Calculated properties

| crystal | symmetry | method | result |
|---|---|---|---|
| SrCaAuZn | Amm2, #38 | r2SCAN meta-GGA | per-atom electron population of the occupied Au(5d) states 9.8; gold 5d band centre (filled states only, Fermi level at zero) -4.83 eV; per-atom electron population of the occupied Zn(3d) states 10; zinc 3d band centre (filled states only, Fermi level at zero) -7.50 eV |
| MnSi | P21/c | r2SCAN meta-GGA | per-atom electron population of the occupied Mn(3d) states 6.0; manganese 3d band centre (filled states only, Fermi level at zero) -2.18 eV; per-atom electron population of the occupied Si(3p) states 2.9; silicon 3p band centre (filled states only, Fermi level at zero) -4.65 eV |